With r2SCAN, we obtain for the Ti-Rh-Cu compound TiRhCu2 (I4/mmm) a cell length a of 3.575 Å, a lattice constant c of 8.148 Å, a calculated density of 8.859 g/cm3, a mean nearest-neighbour distance of 2.528 Å and a shortest nearest-neighbor distance of 2.528 Å.